{"compound": "monoclinic (P21/c) Hf0.5Zr0.5O2 with Al on 12.5% of the cation sites, Ce on 6.25% of the cation sites and compensating vacancies on 3.12% of the O sites", "system": "stress-free, one quasi-random Hf13Zr13Al4Ce2O62 cell", "method": "HSE06 on r2SCAN+rVV10 geometries", "remark": "not checked against measurements", "highest occupied level relative to that of the polar Pca2_1 phase, aligned at the anions [eV]": -0.02, "conduction band edge relative to that of the polar Pca21 phase, with levels aligned at the anions [eV]": 0.18}
{"compound": "P21/c Hf₀.₅Zr₀.₅O₂ co-doped with 3.12% La and 3.12% Ga on the cation sublattice, charge-compensated by vacancies on 1.56% of O sites", "system": "stress-free, one quasi-random Hf15Zr15LaGaO63 cell", "method": "HSE06 on r2SCAN+rVV10 geometries", "remark": "not checked against measurements", "highest occupied level relative to that of the polar Pca2_1 phase, aligned at the anions [eV]": 0.06, "conduction band edge relative to that of the polar Pca21 phase, with levels aligned at the anions [eV]": -0.04}